1. Sr2CaSn6 [C2/m]: r²SCAN average Bader charge of Sr 1.37 e, average Bader charge of Ca 1.33 e, average Bader charge of Sn -0.68 e
2. ordered In0.5Ga0.5Sn2 [Immm]: r²SCAN average Bader charge of In 0.22 e, average Bader charge of Ga 0.06 e, average Bader charge of Sn -0.07 e
3. GdUTe6 [Amm2]: r2SCAN+rVV10 average Bader charge of Gd 1.70 e, average Bader charge of U 1.68 e, average Bader charge of Te -0.56 e
4. PdGaSn [F-43m]: r²SCAN average Bader charge of Pd -0.89 e, average Bader charge of Ga 0.37 e, average Bader charge of Sn 0.52 e
5. CaInSn4 [Cmmm]: r²SCAN average Bader charge of Ca 1.36 e, average Bader charge of In -0.07 e, average Bader charge of Sn -0.32 e
6. AgAuZn3 [Pnma]: r²SCAN average Bader charge of Ag -0.08 e, average Bader charge of Au -0.71 e, average Bader charge of Zn 0.26 e
7. Yb2Ru3RhSi4 [P-4m2]: r²SCAN average Bader charge of Yb 1.55 e, average Bader charge of Ru -1.08 e, average Bader charge of Rh -1.13 e, average Bader charge of Si 0.32 e
8. La2Pd4GaSi3 [P-4m2]: r²SCAN average Bader charge of La 1.60 e, average Bader charge of Pd -0.95 e, average Bader charge of Ga 0.25 e, average Bader charge of Si 0.11 e
9. Nb2SnC (niobium tin carbide) [C2/m]: r²SCAN average Bader charge of Nb 1.25 e, average Bader charge of Sn -0.60 e, average Bader charge of C -1.90 e
10. Mn3Ge5 [P-4n2]: r²SCAN average Bader charge of Mn 0.46 e, average Bader charge of Ge -0.28 e
11. AgInI4 [I-4]: r2SCAN+rVV10 average Bader charge of Ag 0.32 e, average Bader charge of In 1.14 e, average Bader charge of I -0.37 e
12. D019 Mn3Ga [P63/mmc]: r²SCAN average Bader charge of Mn 0.21 e, average Bader charge of Ga -0.62 e
13. La8Ge3SbTe4 [R-3m]: r2SCAN+rVV10 average Bader charge of La 1.57 e, average Bader charge of Ge -1.88 e, average Bader charge of Sb -1.65 e, average Bader charge of Te -1.32 e
14. MnNi6Rh [P4/mmm]: r²SCAN average Bader charge of Mn 0.68 e, average Bader charge of Ni -0.06 e, average Bader charge of Rh -0.30 e
15. MgAg4Ga2 [Fddd]: r²SCAN average Bader charge of Mg 1.53 e, average Bader charge of Ag -0.34 e, average Bader charge of Ga -0.09 e
16. MnRh2Pt [P4/mmm]: r²SCAN average Bader charge of Mn 1.00 e, average Bader charge of Rh -0.18 e, average Bader charge of Pt -0.63 e
17. Mg2In6Ga [C2/m]: r²SCAN average Bader charge of Mg 1.41 e, average Bader charge of In -0.31 e, average Bader charge of Ga -0.96 e
18. Ir2ZrGe [Cmcm]: r²SCAN average Bader charge of Ir -1.02 e, average Bader charge of Zr 1.82 e, average Bader charge of Ge 0.23 e
19. La4RuSe3 [P2/c]: r2SCAN+rVV10 average Bader charge of La 1.52 e, average Bader charge of Ru -1.92 e, average Bader charge of Se -1.38 e
20. GaTi4Te8 [F-43m]: r2SCAN+rVV10 average Bader charge of Ga 0.67 e, average Bader charge of Ti 1.45 e, average Bader charge of Te -0.81 e
21. LaYSc2 [Cmmm]: r²SCAN average Bader charge of La 0.01 e, average Bader charge of Y 0.65 e, average Bader charge of Sc -0.33 e
22. CaY3Mg6 [P21/m]: r²SCAN average Bader charge of Ca 1.17 e, average Bader charge of Y 0.94 e, average Bader charge of Mg -0.67 e
23. Ni2MnPtO8 [P2/m]: r2SCAN+U average Bader charge of Ni 1.54 e, average Bader charge of Mn 2.03 e, average Bader charge of Pt 1.92 e, average Bader charge of O -0.88 e
24. NaMn2InBr6 [C2/c]: r2SCAN+U+rVV10 average Bader charge of Na 0.88 e, average Bader charge of Mn 1.32 e, average Bader charge of In 0.74 e, average Bader charge of Br -0.71 e